With HSE06 hybrid DFT, we obtain for C20H18I2N2O6Pd (space group P-1) a theoretical lowest direct bandgap of 3.19 eV, a theoretical electronic band gap E_g with SOC included of 2.75 eV and a theoretical SOC-corrected minimum direct gap of 3.02 eV.
With r2SCAN meta-GGA, we obtain for the Mg-Hf-Ni-Rh compound MgHfNiRh (space group F-43m) a mean Bader effective charge Q_B of Mg of 1.58 e, a mean Bader effective charge Q_B of Hf of 1.55 e, a mean Bader effective charge Q_B of Ni of -1.15 e and a mean Bader effective charge Q_B of Rh of -1.98 e.
With r2SCAN meta-GGA, we obtain for cubic double perovskite BYNO a frequency of the uppermost O NQR line of 0.220 MHz.
Calculations on C26H22Cu3N8O10 (space group P-1) with r2SCAN+rVV10 shifted to the HSE06 gap yield a long-wavelength refractive index of 1.88, an ε_∞ of 3.55, an index of refraction at 589 nm of 2.02, a long-wavelength refractive-index anisotropy of 0.292, a refractive-index anisotropy at 589 nm of 0.390 and a direct-transition absorption onset at α = 1 × 10⁴ cm⁻¹ of 2.80 eV.
Calculations on NbGaSb (space group P4/nmm) with r2SCAN meta-GGA yield an elastic tensor component C11 of 202 GPa, an elastic tensor component C12 of 99.6 GPa, an elastic tensor component C13 of 74.4 GPa, an elastic tensor component C33 of 229 GPa, an elastic tensor component C44 of 92.6 GPa and an elastic tensor component C66 of 128 GPa.
Calculations on the cesium terbium hafnium telluride Cs2Tb2HfTe6 (space group C2/m) with HSE06 hybrid DFT (remark: 4f levels left out) yield a theoretical VBM–CBM gap of 1.45 eV.
With r2SCAN meta-GGA, we obtain for Ca2La2In2N (space group I41/amd) a volume-normalized absorption cross section of a small nanosphere in water (400–700 nm) of 18 μm²/μm³ and a volume-normalized absorption cross section of a small nanosphere in water (700–1350 nm) of 4.8 μm²/μm³.
With r2SCAN+U, we obtain for Ni2InSbO6 (space group R3) a main component V_zz of the EFG tensor at In of 4.72 ×10²¹ V/m², an EFG asymmetry parameter η at the In site of 0.00, an unsigned quadrupole coupling constant (QCC) of In of 88.1 MHz, a frequency of the uppermost In NQR line of 14.7 MHz, a main component V_zz of the EFG tensor at Sb of 1.89 ×10²¹ V/m² and an EFG asymmetry parameter η at the Sb site of 0.00.
With r2SCAN meta-GGA, we obtain for the scandium titanium sulfide ScTi3S6 (space group P-1) a DOS at the Fermi level of 0.19 per eV per atom.
Calculations on MnTi2GeO6 (space group R3) with r2SCAN+U yield a Pugh's ratio B/G of 2.97, a longitudinal wave velocity of 5.95 km s⁻¹, a transverse speed of sound of 2.87 km s⁻¹, an average sound speed v_avg of 3.22 km s⁻¹, a Debye temperature (Θ_D) of 423 K and an amorphous limit of the lattice thermal conductivity of 1.3 W/m·K.
With r2SCAN meta-GGA, we obtain for NiPS (space group P21/c) an incompressibility of 94 GPa.
Calculations on Zr6CN5 (space group C2/m) with r2SCAN meta-GGA yield an E_f of -1.81 eV per atom.